Computed values

Cd at a substitutional site (Cd<sub>C</sub>) in C (carbon) in Fd-3m, no. 227 (q = +1, spin state 2S = 3) was studied in HSE06 (remark: its small supercell probably lowers the symmetry; from a small supercell, whose images affect the defect strongly), where its Cd self-force constant along the softest principal axis equals 37.4 eV/Å², its intermediate principal value of the onsite force-constant tensor Φ<sub>ii</sub> of the cadmium atom equals 37.5 eV/Å² and its Cd self-force constant along the stiffest principal axis equals 37.5 eV/Å².

Within LAK on r2SCAN geometries, a Zn atom (neighbours O at 1.89 and 1.95 Å; nearest metal Ga at 3.13 Å; 1.92 Å from the defect) with the most spin in its sphere at an O vacancy (charge +1; the missing O was bonded to 2 In and 1 Zn; nearest metals Zn at 1.9 Å, In at 2.3 Å, In at 2.5 Å, Ga at 3.1 Å and Ga at 3.8 Å) in InGaZnO<sub>4</sub> (amorphous, low density, 5.24 g/cm³) (remark: a learned potential made the glass; this form is never the stable one in HSE06) is found to have an integrated s spin density within the atom's PAW sphere of 0.124 electrons, a p component of the local spin magnetization in the PAW sphere of 0.066 electrons and a d-projected spin population within the atomic PAW sphere of -0.004 electrons.

Within r2SCAN, Si_Ni at the (111) twin boundary of MnP-type NiSi (Ni site at 2.5 Å from the GB plane, 1 antisite/1.14 nm²) (remark: not checked against measurements) is found to have an energy of the segregated solute minus that of the solute on a substitutional site in bulk NiSi of -0.42 eV.

Within scalar-relativistic r2SCAN, a free pair of neutral beryllium atoms (lowest electronic state found, unrestricted calculation) is found to have a net number of unpaired spins at a separation of 0.05 Å of 2, a net number of unpaired spins at a separation of 0.07 Å of 2, a net number of unpaired spins at a separation of 0.1 Å of 2, a net number of unpaired spins at a separation of 0.125 Å of 2, a net number of unpaired spins at a separation of 0.15 Å of 2 and a net number of unpaired spins at a separation of 0.2 Å of 2.

Within r2SCAN+rVV10, 1,2-ethanedithiol adsorbed on clean TiN(100) surface (1.16 nm² surface unit cell) (remark: its electronic state is in doubt) is found to have a shortest sulfur–titanium distance, from the molecule to the surface of 2.69 angstrom and a net molecular charge in the adsorbed state (Bader partitioning) of -0.04 e.

Within binary-encounter-Bethe (BEB) theory on Hartree-Fock orbitals with an ωB97M-V threshold, gaseous InMe2(OPh) (name: dimethyl(phenoxo)indium) (remark: not checked against measurements) is found to have a peak electron-impact total ionization cross section (TICS) of 23.9 Å² and an electron energy E<sub>max</sub> at peak ionization cross section of 76 eV.

Within r2SCAN+rVV10//rev-vdW-DF2, *CO<sub>2</sub> → *CO + *O over Pt(111) (remark: not checked against measurements) is found to have a reaction energy with each species adsorbed separately of -0.17 eV.

Within harmonic transition-state theory on rev-vdW-DF2, the reaction CH2NC* → CHNC* + H* on Ir(111) (remark: this method missed its lab check on barriers) is found to have a lg(k<sub>fwd</sub>/s⁻¹) at 200 °C of 3.7, a lg(k<sub>fwd</sub>/s⁻¹) at 300 °C of 5.1, a lg(k<sub>fwd</sub>/s⁻¹) at 400 °C of 6.1 and a common logarithm of the rate constant of the back reaction in s⁻¹ per site, at 300 °C and unit coverages of 6.5.

Within r2SCAN+rVV10, polar orthorhombic HfO<sub>2</sub> (space group 29) with cation-site Mg at 3.12% and compensating O vacancies on 1.56% of the O sublattice (ε = -1% (biaxial), (001) film, Hf<sub>31</sub>MgO<sub>63</sub> SQS supercell, uniform P reversal, oxygen moving across the cation planes via a Pbcm structure) is found to have a V‡ per cation site of 32.17 Å^3 and a computed band gap E<sub>g</sub> (at the transition state) of 4.01 eV.

Within r2SCAN on r2SCAN+rVV10 geometries, a Pca2_1 ZrO<sub>2</sub> (011) slab in vacuum (8 cation layers) (c as the polar axis, uptake of 3 HCl per surface in a 38 Å² cell) (remark: not checked against measurements; includes the effect of the field from its faces' net charge; it may have no barrier to the lower form; rough, as the bare film leaves this phase; only metastable) is found to have an adsorption energy per HCl relative to the bare film (negative if favorable) of -1.031 eV.

[SbCl<sub>3</sub>(OH)<sub>2</sub>]2− in water (square pyramidal, singlet) was studied in B3LYP-D4/C-PCM with 12 explicit outer waters (remark: a species often fell apart among outer waters), where its average Sb–Cl bond length equals 2.876 angstrom, its average Sb–OH bond length equals 2.030 angstrom, its number of hydrogen bonds donated to outer-sphere water molecules equals 1 and its number of hydrogen bonds accepted from outer-sphere water molecules equals 9.

Within r2SCAN+rVV10, Ti-alloyed polar Pca2₁ HfO<sub>2</sub> with Ti on 6.25% of cation sites ((001) epitaxial film, -1% biaxial strain, alloy modeled by one Hf<sub>30</sub>Ti<sub>2</sub>O<sub>64</sub> SQS) (remark: not checked against measurements) is found to have an a-axis length of 5.170 angstrom, a b-axis lattice parameter of 4.949 angstrom and a unit-cell edge c of 5.060 angstrom.